Simulation summary

* Ru₃NiPt₂Al₆ in Cmmm, (010) surface, 12.8 Å film: PBEsol workfunction 4.91 eV
* TaNbTiSi₆ in P2, In_{Si} (next to 1 Nb, 5 Si, 1 Ta and 3 Ti), 1 in 24: r2SCAN (remark: doubtful: it includes the strain energy of another functional's geometry) ΔE_sub 1.71 eV
* BiVC₂ in P3m1, two-dimensional (2D) nanosheet, 2 layers: PBE+D3(BJ) electronic DOS in a window of about ±0.2 eV centered on the Fermi energy 0.508 states/eV per atom
* Al₄AsP₃O₁₆ in I-4: MACE-MPA-0+D3(BJ) (machine-learned potential) average volume per atom 15.6 Å3/atom